First-principles data

Compound  Symmetry  Functional  Theoretical bandgap [eV]
CuPbF₃  P6₃, No. 173  hybrid DFT (HSE06)  2.72
Tl₄GeTe₄  P4̄2₁c, No. 114  hybrid DFT (HSE06)  0.73
TlZnScTe3  R3m  hybrid DFT (HSE06)  0.84
HgTl₂F₆  F4̄3m, No. 216  hybrid DFT (HSE06)  2.91
AlNbZr₂  P4₂/mmc, No. 131  DFT (r2SCAN)  0.00
Ba₄SbCl₅  Immm, No. 71  hybrid DFT (HSE06)  1.88
ThCs₂TeO₆  P3̄m1, No. 164  hybrid DFT (HSE06)  3.73
Sn₂Au₄Rb  I422, No. 97  DFT (r2SCAN)  0.00
Ag₅NaF₄  I4mm, No. 107  hybrid DFT (HSE06)  3.09
Sr₂Br₃  R3, No. 146  HSEsol  1.43
CsAuF₄ (cesium tetrafluoroaurate)  I4/mcm, No. 140  hybrid DFT (HSE06)  4.82
cryolite-type LuNa₃F₆  -  DFT (r2SCAN)  6.34